Calculated properties

1. HBr adsorbed on Si(100)-(2×1), with one NH2 and one H on each dimer, and every NH2 on the same side of the row, coverage 0.85 per nm², reacted: split into Br (unbound) and H (on N), 1 Br-H bond opened: HSE06-D3//r²SCAN+rVV10 (remark: not checked against measurements; other products may be lower) reactive adsorption energy from the gas (negative if exothermic) -1.13 eV
2. In(NMe2)3 adsorbed on α-cristobalite SiO2(101) with 4.9 single silanols per nm², coverage 0.61 per nm², reacted: InC6H20N3 (with H2 from the surface, on O): rev-vdW-DF2//r²SCAN+rVV10 (remark: the same calculation in r2SCAN+rVV10 missed its lab check; counts from the monomer, though the vapour can be largely dimers) reactive adsorption energy from the gas (negative if exothermic) -3.40 eV
3. HCl on the monoclinic HfO2(-111) facet, hydroxylated with 2.3 terminal and 2.3 bridging OH per nm² and carrying 2.3 H2O per nm², coverage 0.76 per nm², reacted: split into Cl (on Hf) and H (on O), 1 Cl-H bond opened: ωB97M-V//r²SCAN+rVV10 (remark: not checked against measurements; other products may be lower) reactive adsorption energy from the gas (negative if exothermic) -1.73 eV
4. SiHMe3 adsorbed on bare α-Al2O3(0001), coverage 0.73 per nm², reacted: split into SiC2H7 (on Al and O) and CH3 (on Al), 1 Si-C bond opened: RPBE-D3//r²SCAN+rVV10 (remark: not checked against measurements; other products may be lower) reactive adsorption energy from the gas (negative if exothermic) -1.17 eV
5. F2 on a (2×2)-O overlayer at hcp hollows on Ru(0001), θ_O = 1/4 ML, coverage 0.99 per nm², reacted: split into 2 × F (on Ru), 1 F-F bond opened: RPBE (remark: not checked against measurements) reactive adsorption energy from the gas (negative if exothermic) -5.47 eV